DFT results

Calculations on the reaction Ru(tmm)(CO)3 → Ru(tmm)(CO)2* + CO (Ru(tmm)(CO)3 = tricarbonyl(trimethylenemethane)ruthenium) at a full inhibitor layer of butanoic acid (bound by nPrCOOH + OH* → C4H7O2* + H2O; 3.4 per nm²) on a-SiO2 (4.1 OH/nm²) (1.45 nm² cell, gas at 10 Pa) with transition-state theory on rev-vdW-DF2//r²SCAN+rVV10 (remark: not checked against measurements; one patch of a glass that a learned potential made; the separated products may be too high; the slab has a lower form; with estimated vibrations) yield an Arrhenius-form activation energy for release of the gaseous product from the surface at 250 °C of 0.24 eV and a log10(k_des/s⁻¹) of the gaseous product at 250 °C of 12.8.